According to r²SCAN+rVV10, CaPa$_{2}$Se$_{6}$ (C2/m, no. 12) has an electron density of states mass of 12 m_e, an effective density of conduction states at 300 K of 1e+21 per cm³, a distance to the next conduction band of 0.00 eV, a hole mass of 1.3 m_e, a hole density of states mass of 2.4 m_e and an effective density of valence states at 300 K of 9.3e+19 per cm³.